{"compound": "fcc Rh", "system": "v(Rh)-mediated Mn(Rh) diffusion, path: the lowest for long-range travel", "method": "r²SCAN", "remark": "a rival form or path lies close; the same calculation in PBEsol missed its lab check", "pressure derivative of the migration barrier, dE_m/dP [Å3]": 2.1, "rate of change of the diffusion barrier with equibiaxial tensile strain in the (111) plane, lowest value over orientations [meV/%]": -75, "strain derivative of the migration barrier for biaxial strain in the (111) plane (tensile positive), maximum over orientations [meV/%]": -46, "min. dE_m/dε over orientations (uniaxial stress ∥ [100], tensile ε > 0) [meV/%]": -110, "maximum strain derivative of the migration barrier over orientations, uniaxial stress along [100] (tensile strain positive) [meV/%]": 34}
{"compound": "CuAu-I ordered InGaAs2", "space_group": "P-4m2", "system": "Mg migration by the interstitial mechanism, an ordered alloy, path: the lowest for long-range travel within one plane, charge +2", "method": "GGA-PBEsol", "remark": "a rival form or path lies close; not checked against measurements", "pressure derivative of the migration barrier, dE_m/dP [Å3]": 3.1, "strain derivative of the migration barrier for biaxial strain in the (001) plane (tensile positive) [meV/%]": -17, "minimum strain derivative of the migration barrier over orientations, for tensile strain under uniaxial stress along [100] of the tetragonal cell [meV/%]": -15, "upper limit over orientations of the change in hopping barrier per unit tensile strain, uniaxially stressed along [100] of the tetragonal cell [meV/%]": 0}
{"compound": "Ta", "space_group": "Im-3m", "system": "v(Ta)-mediated Au(Ta) diffusion, path: the lowest for long-range travel", "method": "RPBE", "remark": "the same calculation in PBEsol missed its lab check", "pressure derivative of the migration barrier, dE_m/dP [Å3]": 2.1, "rate of change of the diffusion barrier with equibiaxial tensile strain in the (110) plane, lowest value over orientations [meV/%]": -48, "strain derivative of the migration barrier for biaxial strain in the (110) plane (tensile positive), maximum over orientations [meV/%]": 0, "strain derivative of the migration barrier for uniaxial stress along [100] (tensile strain positive) [meV/%]": -6}
{"compound": "theta-Al2O3", "space_group": "C2/m", "system": "v(Al)-mediated Mg(Al) diffusion, path: the lowest for long-range travel along one line, charge -4", "method": "HSE06", "remark": "a rival form or path lies close; the pair may not be bound; not checked against measurements", "pressure derivative of the migration barrier, dE_m/dP [Å3]": 9.1, "strain derivative of the migration barrier for biaxial strain in the (001) plane (tensile positive) [meV/%]": -299, "strain derivative of the migration barrier for uniaxial stress along [100] (tensile strain positive) [meV/%]": -12}
{"compound": "Mo", "space_group": "Im-3m", "system": "v(Mo)-mediated Ag(Mo) diffusion, path: the lowest for long-range travel", "method": "r²SCAN", "remark": "the same calculation in PBEsol missed its lab check", "pressure derivative of the migration barrier, dE_m/dP [Å3]": 0.4, "rate of change of the diffusion barrier with equibiaxial tensile strain in the (110) plane, lowest value over orientations [meV/%]": -61, "strain derivative of the migration barrier for biaxial strain in the (110) plane (tensile positive), maximum over orientations [meV/%]": 59, "min. dE_m/dε over orientations (uniaxial stress ∥ [100], tensile ε > 0) [meV/%]": -7, "maximum strain derivative of the migration barrier over orientations, uniaxial stress along [100] (tensile strain positive) [meV/%]": 5}
{"compound": "HfZrO4", "space_group": "Pc", "system": "H migration by the interstitial mechanism, an ordered alloy, path: the lowest for long-range travel along one line, charge -1", "method": "GGA-PBEsol", "remark": "a rival form or path lies close; not checked against measurements", "pressure derivative of the migration barrier, dE_m/dP [Å3]": -1.9, "strain derivative of the migration barrier for biaxial strain in the (001) plane (tensile positive) [meV/%]": 95, "strain derivative of the migration barrier for uniaxial stress along [100] (tensile strain positive) [meV/%]": -19}
{"compound": "Au", "space_group": "Fm-3m", "system": "Al migration by the vacancy mechanism, path: the lowest for long-range travel, on Au's site, paired with a vacancy of Au", "method": "GGA-PBEsol", "remark": "a rival form or path lies close; this method missed its lab check", "pressure derivative of the migration barrier, dE_m/dP [Å3]": 2.9, "rate of change of the diffusion barrier with equibiaxial tensile strain in the (111) plane, lowest value over orientations [meV/%]": -35, "strain derivative of the migration barrier for biaxial strain in the (111) plane (tensile positive), maximum over orientations [meV/%]": -5, "min. dE_m/dε over orientations (uniaxial stress ∥ [100], tensile ε > 0) [meV/%]": -34, "maximum strain derivative of the migration barrier over orientations, uniaxial stress along [100] (tensile strain positive) [meV/%]": 14}
{"compound": "C", "space_group": "Fd-3m", "system": "interstitial beryllium diffusion, path: the lowest for long-range travel, charge +2", "method": "r²SCAN", "remark": "this method missed its lab check", "pressure derivative of the migration barrier, dE_m/dP [Å3]": 1.3, "strain derivative of the migration barrier for biaxial strain in the (001) plane (tensile positive) [meV/%]": -65, "min. dE_m/dε over orientations (uniaxial stress ∥ [110], tensile ε > 0) [meV/%]": -72, "maximum strain derivative of the migration barrier over orientations, uniaxial stress along [110] (tensile strain positive) [meV/%]": 8}
{"compound": "cubic In2O3", "system": "interstitial manganese diffusion, path: the lowest for long-range travel, charge +3", "method": "r²SCAN", "remark": "depends on the cell's size; a rival form or path lies close; not checked against measurements", "pressure derivative of the migration barrier, dE_m/dP [Å3]": 5.4}
{"compound": "Ag", "space_group": "Fm-3m", "system": "Cu migration by the vacancy mechanism, path: the lowest for long-range travel, on Ag's site, paired with a vacancy of Ag", "method": "GGA-PBEsol", "remark": "a rival form or path lies close; this method missed its lab check", "pressure derivative of the migration barrier, dE_m/dP [Å3]": 3.0, "rate of change of the diffusion barrier with equibiaxial tensile strain in the (111) plane, lowest value over orientations [meV/%]": -35, "strain derivative of the migration barrier for biaxial strain in the (111) plane (tensile positive), maximum over orientations [meV/%]": -16, "min. dE_m/dε over orientations (uniaxial stress ∥ [100], tensile ε > 0) [meV/%]": -44, "maximum strain derivative of the migration barrier over orientations, uniaxial stress along [100] (tensile strain positive) [meV/%]": 17}
{"compound": "beta-Ga2O3", "space_group": "C2/m", "system": "interstitial chlorine diffusion, path: the lowest for long-range travel along one line, charge +1", "method": "HSE06", "remark": "a rival form or path lies close; not checked against measurements", "pressure derivative of the migration barrier, dE_m/dP [Å3]": -2.5, "strain derivative of the migration barrier for biaxial strain in the (001) plane (tensile positive) [meV/%]": 15, "strain derivative of the migration barrier for uniaxial stress along [100] (tensile strain positive) [meV/%]": -68}
{"compound": "m-HfO2", "system": "interstitial manganese diffusion, path: the lowest for long-range travel within one plane, charge +3", "method": "HSE06", "remark": "a rival form or path lies close; not checked against measurements", "pressure derivative of the migration barrier, dE_m/dP [Å3]": 15.5}
{"compound": "alpha-quartz SiO2", "system": "interstitial arsenic diffusion, path: the lowest for long-range travel along one line, charge -1", "method": "r²SCAN", "remark": "a rival form or path lies close; depends on the cell's size; not checked against measurements", "pressure derivative of the migration barrier, dE_m/dP [Å3]": 0.2, "strain derivative of the migration barrier for biaxial strain in the (001) plane (tensile positive) [meV/%]": -46, "min. dE_m/dε over orientations (uniaxial stress ∥ [100], tensile ε > 0) [meV/%]": -110, "maximum strain derivative of the migration barrier over orientations, uniaxial stress along [100] (tensile strain positive) [meV/%]": 31}
{"compound": "W", "space_group": "Im-3m", "system": "v(W)-mediated Cu(W) diffusion, path: the lowest for long-range travel", "method": "r²SCAN", "remark": "the same calculation in PBEsol missed its lab check", "pressure derivative of the migration barrier, dE_m/dP [Å3]": 0.1, "rate of change of the diffusion barrier with equibiaxial tensile strain in the (110) plane, lowest value over orientations [meV/%]": -60, "strain derivative of the migration barrier for biaxial strain in the (110) plane (tensile positive), maximum over orientations [meV/%]": 47, "min. dE_m/dε over orientations (uniaxial stress ∥ [100], tensile ε > 0) [meV/%]": -12, "maximum strain derivative of the migration barrier over orientations, uniaxial stress along [100] (tensile strain positive) [meV/%]": 4}
{"compound": "MnP-type NiSi", "space_group": "Pnma", "system": "Mn migration by the vacancy mechanism, path: the lowest for long-range travel, on Ni's site, paired with a vacancy of Ni", "method": "RPBE", "remark": "a rival form or path lies close; not checked against measurements", "pressure derivative of the migration barrier, dE_m/dP [Å3]": 4.1, "strain derivative of the migration barrier for biaxial strain in the (001) plane (tensile positive) [meV/%]": -2, "strain derivative of the migration barrier for uniaxial stress along [100] (tensile strain positive) [meV/%]": 32}
{"compound": "hcp Ru", "system": "v(Ru)-mediated Ni(Ru) diffusion, path: the lowest for long-range travel", "method": "RPBE", "remark": "a rival form or path lies close; the same calculation in PBEsol missed its lab check", "pressure derivative of the migration barrier, dE_m/dP [Å3]": 1.9, "strain derivative of the migration barrier for biaxial strain in the (001) plane (tensile positive) [meV/%]": -42, "min. dE_m/dε over orientations (uniaxial stress ∥ [100], tensile ε > 0) [meV/%]": -38, "maximum strain derivative of the migration barrier over orientations, uniaxial stress along [100] (tensile strain positive) [meV/%]": 27}
{"compound": "β-SiC", "system": "interstitial gallium diffusion, path: the lowest for long-range travel, charge +3", "method": "GGA-PBEsol", "remark": "a rival form or path lies close; not checked against measurements", "pressure derivative of the migration barrier, dE_m/dP [Å3]": 1.7, "strain derivative of the migration barrier for biaxial strain in the (001) plane (tensile positive) [meV/%]": -31, "min. dE_m/dε over orientations (uniaxial stress ∥ [110], tensile ε > 0) [meV/%]": -56, "maximum strain derivative of the migration barrier over orientations, uniaxial stress along [110] (tensile strain positive) [meV/%]": 22}
{"compound": "Nb", "space_group": "Im-3m", "system": "Ge migration by the vacancy mechanism, path: the lowest for long-range travel, on Nb's site, paired with a vacancy of Nb", "method": "GGA-PBEsol", "remark": "an unconfirmed saddle; this method missed its lab check", "pressure derivative of the migration barrier, dE_m/dP [Å3]": 2.0}
{"compound": "wurtzite GaN", "space_group": "P63mc", "system": "In migration by the vacancy mechanism, path: the lowest for long-range travel within one plane, on Ga's site, paired with a vacancy of Ga, charge -3", "method": "r²SCAN", "remark": "a rival form or path lies close; not checked against measurements", "pressure derivative of the migration barrier, dE_m/dP [Å3]": -2.7, "strain derivative of the migration barrier for biaxial strain in the (001) plane (tensile positive) [meV/%]": 62, "min. dE_m/dε over orientations (uniaxial stress ∥ [100], tensile ε > 0) [meV/%]": -38, "maximum strain derivative of the migration barrier over orientations, uniaxial stress along [100] (tensile strain positive) [meV/%]": 127}
{"compound": "m-ZrO2", "system": "interstitial lanthanum diffusion, path: the lowest for long-range travel along one line, charge +3", "method": "HSE06", "remark": "a rival form or path lies close; not checked against measurements", "pressure derivative of the migration barrier, dE_m/dP [Å3]": -4.6, "strain derivative of the migration barrier for biaxial strain in the (001) plane (tensile positive) [meV/%]": 149, "strain derivative of the migration barrier for uniaxial stress along [100] (tensile strain positive) [meV/%]": 65}
{"compound": "diamond cubic Si", "space_group": "Fd-3m", "system": "interstitial iron diffusion, path: the lowest for long-range travel, charge 0", "method": "HSE06", "remark": "the same calculation in r2SCAN missed its lab check", "pressure derivative of the migration barrier, dE_m/dP [Å3]": 5.9, "rate of change of the diffusion barrier with equibiaxial tensile strain in the (001) plane, lowest value over orientations [meV/%]": -46, "strain derivative of the migration barrier for biaxial strain in the (001) plane (tensile positive), maximum over orientations [meV/%]": -45, "min. dE_m/dε over orientations (uniaxial stress ∥ [110], tensile ε > 0) [meV/%]": -28, "maximum strain derivative of the migration barrier over orientations, uniaxial stress along [110] (tensile strain positive) [meV/%]": -15}
{"compound": "HfSiO4", "space_group": "I4_1/amd", "system": "v(O)-mediated F(O) diffusion, path: the lowest for long-range travel, charge +1", "method": "HSE06", "remark": "a rival form or path lies close; not checked against measurements", "pressure derivative of the migration barrier, dE_m/dP [Å3]": 0.4, "strain derivative of the migration barrier for biaxial strain in the (001) plane (tensile positive) [meV/%]": -25, "min. dE_m/dε over orientations (uniaxial stress ∥ [100], tensile ε > 0) [meV/%]": -25, "maximum strain derivative of the migration barrier over orientations, uniaxial stress along [100] (tensile strain positive) [meV/%]": 2}
{"compound": "wurtzite ZnO", "space_group": "P63mc", "system": "F migration by the interstitial mechanism, path: the lowest for long-range travel within one plane, charge -1", "method": "GGA-PBEsol", "remark": "a rival form or path lies close; not checked against measurements", "pressure derivative of the migration barrier, dE_m/dP [Å3]": 1.3, "strain derivative of the migration barrier for biaxial strain in the (001) plane (tensile positive) [meV/%]": -30, "min. dE_m/dε over orientations (uniaxial stress ∥ [100], tensile ε > 0) [meV/%]": -38, "maximum strain derivative of the migration barrier over orientations, uniaxial stress along [100] (tensile strain positive) [meV/%]": 21}
{"compound": "diamond-cubic Ge", "space_group": "Fd-3m", "system": "interstitial aluminum diffusion, path: the lowest for long-range travel, charge +1", "method": "GGA-PBEsol", "remark": "the same calculation in r2SCAN missed its lab check", "pressure derivative of the migration barrier, dE_m/dP [Å3]": 6.5, "strain derivative of the migration barrier for biaxial strain in the (001) plane (tensile positive) [meV/%]": -32, "min. dE_m/dε over orientations (uniaxial stress ∥ [110], tensile ε > 0) [meV/%]": -37, "maximum strain derivative of the migration barrier over orientations, uniaxial stress along [110] (tensile strain positive) [meV/%]": 6}
{"compound": "Si2N2O", "space_group": "Cmc21", "system": "Ti migration by the interstitial mechanism, path: the lowest for long-range travel along one line, charge +2", "method": "GGA-PBEsol", "remark": "a rival form or path lies close; not checked against measurements", "pressure derivative of the migration barrier, dE_m/dP [Å3]": 7.9}
{"compound": "wurtzite AlN", "space_group": "P6_3mc", "system": "interstitial hydrogen diffusion, path: the lowest for long-range travel within one plane, charge +1", "method": "r²SCAN", "remark": "a rival form or path lies close; not checked against measurements", "pressure derivative of the migration barrier, dE_m/dP [Å3]": -3.8, "strain derivative of the migration barrier for biaxial strain in the (001) plane (tensile positive) [meV/%]": 113, "min. dE_m/dε over orientations (uniaxial stress ∥ [100], tensile ε > 0) [meV/%]": 7, "maximum strain derivative of the migration barrier over orientations, uniaxial stress along [100] (tensile strain positive) [meV/%]": 107}
{"compound": "fcc Ir", "system": "v(Ir)-mediated Ga(Ir) diffusion, path: the lowest for long-range travel", "method": "GGA-PBEsol", "remark": "this method missed its lab check", "pressure derivative of the migration barrier, dE_m/dP [Å3]": 2.2, "rate of change of the diffusion barrier with equibiaxial tensile strain in the (111) plane, lowest value over orientations [meV/%]": -146, "strain derivative of the migration barrier for biaxial strain in the (111) plane (tensile positive), maximum over orientations [meV/%]": -54, "min. dE_m/dε over orientations (uniaxial stress ∥ [100], tensile ε > 0) [meV/%]": -144, "maximum strain derivative of the migration barrier over orientations, uniaxial stress along [100] (tensile strain positive) [meV/%]": 37}
{"compound": "fcc Ni", "system": "migration of the nickel vacancy, path: a nearest-neighbour hop", "method": "RPBE", "remark": "this method missed its lab check", "pressure derivative of the migration barrier, dE_m/dP [Å3]": 1.9, "strain derivative of the migration barrier for biaxial strain in the (111) plane (tensile positive) [meV/%]": -31, "min. dE_m/dε over orientations (uniaxial stress ∥ [100], tensile ε > 0) [meV/%]": -76, "maximum strain derivative of the migration barrier over orientations, uniaxial stress along [100] (tensile strain positive) [meV/%]": 29}
{"compound": "indium gallium zinc oxide InGaZnO4", "space_group": "P2/m", "system": "interstitial cobalt diffusion, with its cations ordered, path: the lowest for long-range travel along one line, charge +2", "method": "r²SCAN", "remark": "a rival form or path lies close; not checked against measurements", "pressure derivative of the migration barrier, dE_m/dP [Å3]": -1.0}
{"compound": "zinc-blende GaAs", "space_group": "F-43m", "system": "Al migration by the interstitial mechanism, path: the lowest for long-range travel, charge +3", "method": "GGA-PBEsol", "remark": "the same calculation in r2SCAN missed its lab check", "pressure derivative of the migration barrier, dE_m/dP [Å3]": 1.6, "strain derivative of the migration barrier for biaxial strain in the (001) plane (tensile positive) [meV/%]": -8, "min. dE_m/dε over orientations (uniaxial stress ∥ [110], tensile ε > 0) [meV/%]": -8, "maximum strain derivative of the migration barrier over orientations, uniaxial stress along [110] (tensile strain positive) [meV/%]": 1}
{"compound": "beta-Si3N4", "space_group": "P63/m", "system": "Be migration by the interstitial mechanism, path: the lowest for long-range travel along one line, charge +2", "method": "r²SCAN", "remark": "a rival form or path lies close; not checked against measurements", "pressure derivative of the migration barrier, dE_m/dP [Å3]": -3.7, "strain derivative of the migration barrier for biaxial strain in the (001) plane (tensile positive) [meV/%]": 52, "min. dE_m/dε over orientations (uniaxial stress ∥ [100], tensile ε > 0) [meV/%]": -26, "maximum strain derivative of the migration barrier over orientations, uniaxial stress along [100] (tensile strain positive) [meV/%]": 79}
{"compound": "rhombohedral LaAlO3", "space_group": "R-3c", "system": "Na migration by the interstitial mechanism, path: the lowest for long-range travel, charge +1", "method": "GGA-PBEsol", "remark": "rough, as the host's stress is far from linear; not checked against measurements", "pressure derivative of the migration barrier, dE_m/dP [Å3]": 2.0, "strain derivative of the migration barrier for biaxial strain in the (001) plane (tensile positive) [meV/%]": -228, "min. dE_m/dε over orientations (uniaxial stress ∥ [100], tensile ε > 0) [meV/%]": -260, "maximum strain derivative of the migration barrier over orientations, uniaxial stress along [100] (tensile strain positive) [meV/%]": 86}